Computed values

- InGa7Te3Se5 [P3m1], Al substituting for Ga (site 3 of 7), 1 in 21: r2SCAN+D3(BJ)-ATM (remark: doubtful: it includes the strain energy of another functional's geometry) ΔE_sub -0.06 eV